With r2SCAN ΔSCF, we obtain for a complex of Cu incorporated on the Ga sublattice and a Ga-on-As antisite defect in cubic GaAs (charge -2, atom: Cu with 3 As at 2.33 Å and 1 Ga at 2.66 Å, part of the defect) (remark: such values missed their lab check, which had only other elements; one k-point can split like atoms by about 0.3 eV) a core-level Cu 2p binding-energy shift (relative to Cu on Ga's site at charge -2) of 0.61 eV, an initial-state part of the Cu 2p shift (relative to Cu on Ga's site at charge -2) of 0.59 eV and a final-state (screening) part of the Cu 2p shift (relative to Cu on Ga's site at charge -2) of 0.02 eV.